Simulation summary

Task: estimate the r2SCAN meta-GGA result for Lu2AuZn [Fm-3m].
Answer: net magnetic moment μ 0.00 μB per atom

Q: What does r2SCAN meta-GGA give for Mg18Zn8MnO27 [R-3m]?
A: The shear elastic modulus is 103 GPa and the Young's modulus (Y) is 259 GPa.

Task: estimate the the study of adsorption in BEEF-vdW (on RPBE's structures) result for a (110)-oriented Ga4Co5Mn surface [P4/mmm, no. 123].
Answer: σ_BEEF-vdW(ΔE_ads(O)) 0.23 eV

Task: estimate the r2SCAN meta-GGA result for BeCu2SiTe4 [I-42m, no. 121].
Answer: cell volume per atom 25.1 A^3/atom

Q: What does r2SCAN meta-GGA give for a (11-20)-oriented BiRh3Mg2 surface [P-3m1, no. 164]?
A: The work function φ is 4.35 eV.

Task: estimate the r2SCAN meta-GGA result for a (100)-oriented Ga2BaGeS6 surface [P1, no. 1] (remark: may be polar).
Answer: surface energy per unit area 0.56 J m-2

Task: estimate the HSE06 hybrid DFT result for PdCa2O3 [Immm, no. 71].
Answer: calculated E_gap 2.00 eV

Task: estimate the r2SCAN+rVV10 result for HgCu2SiTe4 [I-4, no. 82] (face: (0 0 1)) (remark: with most of the surface rearranged).
Answer: surface energy weighted by Wulff facet area fractions 0.47 J m-2, particle flatness (Wulff model) 1, crystal elongation from the Wulff construction 1.07 and formation energy ΔEf for a 5 nm crystallite -0.004 eV/atom

Experiment gives VKO3 (Pbcm) a formation enthalpy of -1170 kJ/mol, or -2.425 eV/atom (orthorhombic).
Q: What does r2SCAN meta-GGA give for VKO3 [Pbcm, no. 57]?
A: The formation energy per atom is -2.54 eV/atom.

Q: What does r2SCAN meta-GGA give for a (110)-oriented Al2Mg5 surface [Ibam, no. 72]?
A: The surface energy per unit area is 0.73 J m-2.

Task: estimate the r2SCAN+rVV10, without spin-orbit coupling, at 300 K result for Zn4Te3S [Pmm2, no. 25].
Answer: electron density-of-states effective mass 0.16 mₑ and DOS effective mass md* for holes 1.17 mₑ

Q: What does r2SCAN+rVV10 give for KSbP2Se6 [P21]?
A: The shear elastic modulus is 10 GPa and the Young's modulus (Y) is 25 GPa.

Task: estimate the r2SCAN+U+rVV10 result for CuK2F4 [Cmce, no. 64] (remark: the magnetic order is undecided).
Answer: max. atomic moment 0.79 Bohr magnetons, Js 0.11 T and energy of the lowest non-ferromagnetic order relative to the ferromagnetic state 0.0 meV per magnetic atom

Task: estimate the r2SCAN meta-GGA result for Au15Ag20Zr [Pmm2, no. 25].
Answer: ρ 13.72 g/cm³, ΔE vs. competing phases 53 meV atom⁻¹, cohesive energy 3.25 eV/atom and DOS at the Fermi level 0.32 per eV per atom

Task: estimate the an optimally tuned hybrid (PBE-based) result for ScBi6La17O36 [P1, no. 1].
Answer: tuned amount of Fock exchange in the short range 22.0 % and spatial spread of the Wannier orbital on which the hybrid functional is tuned 1.58 Å²

Task: estimate the r2SCAN meta-GGA result for Os3Mn5 [Cmmm, no. 65].
Answer: net magnetic moment μ 0.41 μB per atom

Task: estimate the r2SCAN meta-GGA result for Ga4Pd7Sm3 [Immm, no. 71].
Answer: formation energy per atom -0.85 eV/atom

Task: estimate the r2SCAN meta-GGA result for Pt16O31 [Cm, no. 8] (spin-unpolarized).
Answer: cell volume per atom 10.9 A^3/atom

Q: What does r2SCAN meta-GGA give for PbSn(BO3)2 [R-3]?
A: The ρ is 6.08 g/cm³, the ΔE vs. competing phases is -2 meV atom⁻¹ and the cohesive energy is 5.70 eV/atom.

Task: estimate the r2SCAN+rVV10 result for HgCd2Te2Se [I-4m2].
Answer: cell volume per atom 32.5 A^3/atom

Task: estimate the r2SCAN meta-GGA result for Al2ZnZr [P4/mmm, no. 123].
Answer: cell volume per atom 16.7 A^3/atom

Q: What does r2SCAN meta-GGA give for SrPd4P3 [P4/mmm]?
A: The net magnetic moment μ is 0.00 μB per atom.

Q: What does a learned potential (on structures that it relaxed and DFT didn't) give for NiMg3O4 [Pm-3m, no. 221] (ion: O, by: vacancy, directions: 1)?
A: The O vacancy migration barrier along the lowest-energy path (machine-learning potential) is 2.35 eV.

Task: estimate the r2SCAN+rVV10 result for Na4AsO5H [Pnma, no. 62].
Answer: cell volume per atom 12.1 A^3/atom

Q: What does r2SCAN meta-GGA give for a (017)-oriented Al3Ag4 surface [Immm, no. 71]?
A: The surface energy per unit area is 0.93 J m-2.

Task: estimate the r2SCAN+rVV10 result for Cu2BaTe2 [Pnma, no. 62].
Answer: K0 55 GPa

Q: What does r2SCAN meta-GGA give for the (100) surface of La2MgRu2 [P4/mbm]?
A: The work function φ is 3.18 eV.

Task: estimate the the study of a defect (r2SCAN, against HSE06's band edges, with one trapped carrier's self-interaction removed) result for a Mg vacancy in chalcopyrite MgSiAs2.
Answer: defect formation energy at mid-gap under the most favorable growth conditions 1.66 eV

Task: estimate the rev-vdW-DF2 result for TiNb2Te6 [C2/m].
Answer: net magnetic moment μ 0.00 μB per atom

Task: estimate the r2SCAN meta-GGA result for Ca2Rh3Al5 [Ibam].
Answer: ρ 4.83 g/cm³, ΔE vs. competing phases 97 meV atom⁻¹, cohesive energy 4.58 eV/atom and DOS at the Fermi level 0.54 per eV per atom

Q: What does r2SCAN meta-GGA give for Mo6Gd3SbO24 [P1, no. 1] (remark: the magnetic order is undecided)?
A: The net magnetic moment μ is 0.62 μB per atom.

Task: estimate the r2SCAN meta-GGA result for a (130)-oriented InSr4O5 surface [I4, no. 79].
Answer: surface energy per unit area 0.50 J m-2